{"formula": "wurtzite-type AlN containing Hf at 6.25% of cation sites and charge-balancing cation vacancies at 2.08% of cation sites", "case": "(0001)-oriented film at +3% biaxial strain, single Al₄₄Hf₃N₄₈ special quasirandom structure", "xc": "DFT (LDA)", "remark": "not checked against measurements", "static dielectric tensor component ε_11 = ε_22 at constant strain (3 ∥ c)": 9.06, "ε_∥(0) for E ∥ c at fixed strain": 11.80}